First-principles data

the gas-phase dissociative electron attachment e⁻ + InH2I → InH2⁻ + I
functional: ωB97M-V//ωB97X-D3(BJ)
remark: not checked against measurements
thermochemical threshold energy at 0 K: 1.64 eV

the gas-phase dissociative ionization e⁻ + SiCl2(OtBu) → SiCl2⁺ + OtBu + 2 e⁻
functional: ωB97M-V//ωB97X-D3(BJ)
remark: not checked against measurements
thermochemical threshold energy at 0 K: 12.58 eV

gas-phase dissociative electron attachment e⁻ + Hf(CH2tBu)Cl3 → HfCl3 + CH2tBu⁻
functional: B2GP-PLYP-D3(BJ)//ωB97X-D3(BJ)
remark: not checked against measurements
thermochemical threshold energy at 0 K: 3.28 eV

the gas-phase dissociative ionization e⁻ + SnH2Me → SnH2⁺ (as loosely held pieces) + CH3 + 2 e⁻
functional: ωB97M-V//ωB97X-D3(BJ)
remark: not checked against measurements
thermochemical threshold energy at 0 K: 9.45 eV

F⁺ fragment ion production via e⁻ + TeF$_{5}$ → TeF$_{4}$ + F⁺ + 2e⁻ in the gas phase
functional: B2GP-PLYP-D3(BJ)//ωB97X-D3(BJ)
remark: not checked against measurements
thermochemical threshold energy at 0 K: 18.99 eV

gas-phase ion-pair formation e⁻ + tBuBr → CH3CBr(CH2)CH3⁺ (rearranged) + H⁻ + e⁻, parent molecule: tert-butyl bromide
functional: ωB97M-V//ωB97X-D3(BJ)
remark: not checked against measurements
thermochemical threshold energy at 0 K: 10.28 eV

the gas-phase dissociative ionization e⁻ + TaCl4(NHMe) → TaCl4 + NHMe⁺ (rearranged) + 2 e⁻
functional: ωB97M-V//ωB97X-D3(BJ)
remark: not checked against measurements
thermochemical threshold energy at 0 K: 9.30 eV

the gas-phase ion-pair formation e⁻ + In(dmp) → In⁻ + dmp⁺ (rearranged) + e⁻, dmp: 3-dimethylaminopropyl
functional: ωB97M-V//ωB97X-D3(BJ)
remark: not checked against measurements; an atom's spin-orbit lowering may be too small
thermochemical threshold energy at 0 K: 7.16 eV

gas-phase dissociative electron attachment e⁻ + MeCp → C5H4⁻ (SMILES [C]1C=CC=C1) + CH3, parent molecule: methylcyclopentadienyl radical
functional: CCSD(T)//ωB97X-D3(BJ)
remark: not checked against measurements
thermochemical threshold energy at 0 K: 2.72 eV

the gas-phase dissociative ionization e⁻ + SiF2(OSiMe3) → SiF2 + OSiMe3⁺ (rearranged) + 2 e⁻
functional: B2GP-PLYP-D3(BJ)//ωB97X-D3(BJ)
remark: not checked against measurements
thermochemical threshold energy at 0 K: 9.73 eV

the gas-phase ion-pair formation e⁻ + TiCp(OMe) → TiCp⁺ + OCH3⁻ + e⁻
functional: B2GP-PLYP-D3(BJ)//ωB97X-D3(BJ)
remark: not checked against measurements
thermochemical threshold energy at 0 K: 9.11 eV

polar dissociation of an isolated AsFBr molecule to AsBr⁺ and F⁻ by electron impact
functional: ωB97M-V//ωB97X-D3(BJ)
remark: not checked against measurements
thermochemical threshold energy at 0 K: 9.69 eV